Formula & System & Method & Al–O interatomic distance (2 closest O neighbours) [Å] & Longitudinal force constant Φ$_L$(Al–O) for the 2 O atoms nearest to Al [eV/Å²] & Al–O distance (3rd nearest O atom) [Å] & k$_{stretch}$(Al–O) for the 3rd nearest O [eV/Å²] & Al–O distance (4th nearest O atom) [Å] & Al–O stretching force constant for the 4th nearest O atom [eV/Å²] \\
\hline
beta-Ga$_2$O$_3$ & interstitial Al, net charge +3 e & PBEsol & 1.80 & 10.9 & 1.84 & 8.5 & 1.95 & 2.4 \\